Computed values

r²SCAN+rVV10 predicts that VMnTe<sub>2</sub> (space group #166) has a largest atomic moment of 4.39 μB, a magnetisation of 0.00 T and a lead of parallel spins over the best other order of -23 meV per magnetic atom. Experiment gives Mn0.5V0.5Te (alloy, NiAs type, P63/mmc) an ordered moment of 4.8 μB (for Mn, saturation moment per Mn ion, neutron diffraction).